Q: What does DFT-r2SCAN give for InS in Pnnm (T = 600 K)?
A: The 50% thermal conductivity accumulation frequency is 31 cm^-1 and the 90% thermal conductivity accumulation frequency is 85 cm^-1.

Task: estimate the DFT-r2SCAN result for KCrSnS4 in Pm (T = 300 K).
Answer: 50% thermal conductivity accumulation frequency 48 cm^-1 and 90% thermal conductivity accumulation frequency 172 cm^-1